Calculated properties

Formula	System	Theory	¹⁴N A-tensor eigenvalue of smallest magnitude [MHz]	Nitrogen-14 hyperfine interaction tensor eigenvalue with the middle absolute value [MHz]	Largest-magnitude principal value of the ¹⁴N hyperfine tensor [MHz]	Core spin-polarisation contribution to the ¹⁴N Fermi contact term [MHz]
AlN	lithium-on-aluminum substitution paired with a vacant nitrogen site, charge +2, spin 1/2, about Cs symmetry, nucleus: N with 3 Al at 1.88 to 1.90 Å and 1 Li at 2.20 Å, with the most spin	DFT-HSE06	-14.3	-14.3	85.7	-32.9